Q: What does r²SCAN give for the phosphorus–vacancy complex (PN–VGa) in wurtzite GaN (charge -3) (remark: such values missed their lab check)?
A: The ΔEB(N 1s) relative to the perfect crystal (initial state, mean of 2 atoms 2.5 Å from the defect centre) is -2.56 eV and the N 1s initial-state CLS (binding-energy scale, perfect-crystal reference) of one atom at a distance of 2.6 Å from the defect centre is -2.54 eV.